Calculated properties

Calculations on Ge substituting for La next to H at an interstitial site (Ge_{La}–Hᵢ) in hexagonal lanthana (charge +2, C1 symmetry, local vibrational mode: the highest of 3 found about its light atoms, mainly a stretch of O-H) with r²SCAN yield a share of the mode's kinetic energy (on the defect's H) of 0.94, a share of the mode's kinetic energy (on an O 0.97 Å from the defect's H) of 0.06 and an angle of the motion from the c axis (for the defect's H) of 48 degrees.

Calculations on P on Ga's site at the Ga core of the 30° Shockley partial in GaAs in F-43m (Burgers vector 1/6⟨112⟩, line along ⟨110⟩, glide plane (111), core structure: glide set, with its core atoms paired along the line, one defect per 16.0 Å of line) with r²SCAN (remark: this method missed its lab check in Si; includes the potential of a charged line, which depends on the cell) yield a binding energy to the dislocation (positive if they attract, Fermi level 0.18 eV above the valence band) of 1.63 eV and a binding energy to the dislocation (positive if they attract, Fermi level 0.88 eV above the valence band) of 1.42 eV.